With r²SCAN, we obtain for AlMgSc6 in P4/mmm an interband imaginary permittivity ε″ at 3 eV of 10 and an interband imaginary permittivity ε″ at 5 eV of 4.5.

Calculations on MgNaRb2F6 in Fm-3m with r²SCAN yield an interband imaginary permittivity ε″ at 3 eV of 0.00 and an interband imaginary permittivity ε″ at 5 eV of 0.00.

Calculations on ZnSr3O in Pm-3m with r2SCAN+rVV10 yield an interband imaginary permittivity ε″ at 3 eV of 5.0 and an interband imaginary permittivity ε″ at 5 eV of 3.3.

With r²SCAN, we obtain for Ni2BaAs4 in Immm an interband imaginary permittivity ε″ at 3 eV of 11 and an interband imaginary permittivity ε″ at 5 eV of 8.0.

With r²SCAN, we obtain for Sc2IrPt in P4/mmm an interband imaginary permittivity ε″ at 3 eV of 5.7 and an interband imaginary permittivity ε″ at 5 eV of 18.

Calculations on YPd4CuSn2 in R-3m with r²SCAN yield an interband imaginary permittivity ε″ at 3 eV of 8.6 and an interband imaginary permittivity ε″ at 5 eV of 6.8.

Calculations on AlMgCa in Pmmn with r²SCAN yield an interband imaginary permittivity ε″ at 3 eV of 10 and an interband imaginary permittivity ε″ at 5 eV of 3.3.

With r²SCAN, we obtain for YLaGe in I4/mmm an interband imaginary permittivity ε″ at 0.5 eV of 18, an interband imaginary permittivity ε″ at 0.75 eV of 17, an interband imaginary permittivity ε″ at 1 eV of 19, an interband imaginary permittivity ε″ at 1.25 eV of 18, an interband imaginary permittivity ε″ at 1.5 eV of 21 and an interband imaginary permittivity ε″ at 2 eV of 18.

With r²SCAN, we obtain for Ru4VSc3 in P4/mmm an interband imaginary permittivity ε″ at 0.5 eV of 35, an interband imaginary permittivity ε″ at 0.75 eV of 29, an interband imaginary permittivity ε″ at 1 eV of 23, an interband imaginary permittivity ε″ at 1.25 eV of 29, an interband imaginary permittivity ε″ at 1.5 eV of 33 and an interband imaginary permittivity ε″ at 2 eV of 25.

With r²SCAN, we obtain for In2Au8Mg in Immm an interband imaginary permittivity ε″ at 0.5 eV of 126, an interband imaginary permittivity ε″ at 0.75 eV of 62, an interband imaginary permittivity ε″ at 1 eV of 34, an interband imaginary permittivity ε″ at 1.25 eV of 19, an interband imaginary permittivity ε″ at 1.5 eV of 13 and an interband imaginary permittivity ε″ at 2 eV of 9.0.

With r²SCAN, we obtain for Ag4Cu2Ba3 in C2/m an interband imaginary permittivity ε″ at 0.5 eV of 27, an interband imaginary permittivity ε″ at 0.75 eV of 27, an interband imaginary permittivity ε″ at 1 eV of 17, an interband imaginary permittivity ε″ at 1.25 eV of 18, an interband imaginary permittivity ε″ at 1.5 eV of 23 and an interband imaginary permittivity ε″ at 2 eV of 12.

With r²SCAN, we obtain for La6C2NS3 in C2/m an interband imaginary permittivity ε″ at 0.5 eV of 0.79, an interband imaginary permittivity ε″ at 0.75 eV of 0.24, an interband imaginary permittivity ε″ at 1 eV of 1.5, an interband imaginary permittivity ε″ at 1.25 eV of 3.8, an interband imaginary permittivity ε″ at 1.5 eV of 4.9 and an interband imaginary permittivity ε″ at 2 eV of 3.9.

Calculations on RhMnCrGe in F-43m with r²SCAN yield an interband imaginary permittivity ε″ at 0.5 eV of 25, an interband imaginary permittivity ε″ at 0.75 eV of 16, an interband imaginary permittivity ε″ at 1 eV of 15, an interband imaginary permittivity ε″ at 1.25 eV of 13, an interband imaginary permittivity ε″ at 1.5 eV of 14 and an interband imaginary permittivity ε″ at 2 eV of 18.

With r²SCAN, we obtain for Mo4Co3 in P6/mmm an interband imaginary permittivity ε″ at 0.5 eV of 166, an interband imaginary permittivity ε″ at 0.75 eV of 107, an interband imaginary permittivity ε″ at 1 eV of 71, an interband imaginary permittivity ε″ at 1.25 eV of 53, an interband imaginary permittivity ε″ at 1.5 eV of 42 and an interband imaginary permittivity ε″ at 2 eV of 32.

Calculations on RuCu5Zn6 in Immm with r²SCAN yield an interband imaginary permittivity ε″ at 0.5 eV of 97, an interband imaginary permittivity ε″ at 0.75 eV of 73, an interband imaginary permittivity ε″ at 1 eV of 46, an interband imaginary permittivity ε″ at 1.25 eV of 34, an interband imaginary permittivity ε″ at 1.5 eV of 28 and an interband imaginary permittivity ε″ at 2 eV of 16.

With r²SCAN, we obtain for AuPd4Ba2Ge3 in P-4m2 an interband imaginary permittivity ε″ at 0.5 eV of 67, an interband imaginary permittivity ε″ at 0.75 eV of 50, an interband imaginary permittivity ε″ at 1 eV of 28, an interband imaginary permittivity ε″ at 1.25 eV of 20, an interband imaginary permittivity ε″ at 1.5 eV of 16 and an interband imaginary permittivity ε″ at 2 eV of 10.

Calculations on Sn3Au6Ba2 in P-62m with r²SCAN yield an interband imaginary permittivity ε″ at 3 eV of 10 and an interband imaginary permittivity ε″ at 5 eV of 5.4.

With r²SCAN, we obtain for In2PtPdSr in P4/nmm an interband imaginary permittivity ε″ at 0.5 eV of 86, an interband imaginary permittivity ε″ at 0.75 eV of 57, an interband imaginary permittivity ε″ at 1 eV of 36, an interband imaginary permittivity ε″ at 1.25 eV of 22, an interband imaginary permittivity ε″ at 1.5 eV of 16 and an interband imaginary permittivity ε″ at 2 eV of 11.

Calculations on Ru3Sc3SiAs2 in P-62m with r²SCAN yield an interband imaginary permittivity ε″ at 3 eV of 19 and an interband imaginary permittivity ε″ at 5 eV of 8.3.

Calculations on La5InAl4 in P4/mmm with r²SCAN yield an interband imaginary permittivity ε″ at 3 eV of 9.9 and an interband imaginary permittivity ε″ at 5 eV of 4.8.

With r²SCAN, we obtain for AlAg4Mg3 in R-3m an interband imaginary permittivity ε″ at 3 eV of 7.6 and an interband imaginary permittivity ε″ at 5 eV of 2.1.

Calculations on InNi2La2 in P4/mbm with r²SCAN yield an interband imaginary permittivity ε″ at 0.5 eV of 84, an interband imaginary permittivity ε″ at 0.75 eV of 55, an interband imaginary permittivity ε″ at 1 eV of 32, an interband imaginary permittivity ε″ at 1.25 eV of 26, an interband imaginary permittivity ε″ at 1.5 eV of 26 and an interband imaginary permittivity ε″ at 2 eV of 19.

Calculations on ScMgAg in P-62m with r²SCAN yield an interband imaginary permittivity ε″ at 3 eV of 7.1 and an interband imaginary permittivity ε″ at 5 eV of 9.0.

Calculations on Co2NbSc in P4/mmm with r²SCAN yield an interband imaginary permittivity ε″ at 0.5 eV of 31, an interband imaginary permittivity ε″ at 0.75 eV of 22, an interband imaginary permittivity ε″ at 1 eV of 15, an interband imaginary permittivity ε″ at 1.25 eV of 19, an interband imaginary permittivity ε″ at 1.5 eV of 17 and an interband imaginary permittivity ε″ at 2 eV of 22.

With r2SCAN+rVV10, we obtain for ZnLa5Se4 in I4/mmm an interband imaginary permittivity ε″ at 3 eV of 3.7 and an interband imaginary permittivity ε″ at 5 eV of 6.4.

Calculations on ordered Au3Ga0.5Al0.5 in I4/mmm with r²SCAN yield an interband imaginary permittivity ε″ at 3 eV of 10 and an interband imaginary permittivity ε″ at 5 eV of 4.8.

Calculations on Al5Zn3Sr2 in Ibam with r²SCAN yield an interband imaginary permittivity ε″ at 3 eV of 20 and an interband imaginary permittivity ε″ at 5 eV of 4.3.

With r²SCAN, we obtain for Pd3Ge4 in R-3m an interband imaginary permittivity ε″ at 3 eV of 12 and an interband imaginary permittivity ε″ at 5 eV of 7.7.

With r²SCAN, we obtain for Ni4Y3P4 in Immm an interband imaginary permittivity ε″ at 0.5 eV of 50, an interband imaginary permittivity ε″ at 0.75 eV of 30, an interband imaginary permittivity ε″ at 1 eV of 27, an interband imaginary permittivity ε″ at 1.25 eV of 21, an interband imaginary permittivity ε″ at 1.5 eV of 16 and an interband imaginary permittivity ε″ at 2 eV of 13.

With r²SCAN, we obtain for Y2NiAl3 in P63/mmc an interband imaginary permittivity ε″ at 0.5 eV of 68, an interband imaginary permittivity ε″ at 0.75 eV of 44, an interband imaginary permittivity ε″ at 1 eV of 19, an interband imaginary permittivity ε″ at 1.25 eV of 19, an interband imaginary permittivity ε″ at 1.5 eV of 17 and an interband imaginary permittivity ε″ at 2 eV of 21.

With r²SCAN, we obtain for Au6Sc2Y in C2/m an interband imaginary permittivity ε″ at 0.5 eV of 67, an interband imaginary permittivity ε″ at 0.75 eV of 40, an interband imaginary permittivity ε″ at 1 eV of 25, an interband imaginary permittivity ε″ at 1.25 eV of 22, an interband imaginary permittivity ε″ at 1.5 eV of 18 and an interband imaginary permittivity ε″ at 2 eV of 17.

Calculations on FePa2Th in Cmcm with r²SCAN yield an interband imaginary permittivity ε″ at 0.5 eV of 152, an interband imaginary permittivity ε″ at 0.75 eV of 97, an interband imaginary permittivity ε″ at 1 eV of 65, an interband imaginary permittivity ε″ at 1.25 eV of 56, an interband imaginary permittivity ε″ at 1.5 eV of 46 and an interband imaginary permittivity ε″ at 2 eV of 35.